compound; symmetry; theory; remark; energy of formation [eV per atom]
rhombohedral LaRu12B6; R-3m, #166; LDA+SOC; -; -0.2
tetragonal NbCo4Ga3; I4/mmm, #139; WC; doubtful: it includes the strain energy of another functional's geometry; -0.3
orthorhombic BaAu; Pnma, #62; WC; doubtful: it includes the strain energy of another functional's geometry; -0.7
monoclinic Rh3CoCu6Al2; Cm, #8; SevenNet-0 (machine-learned potential); -; -0.2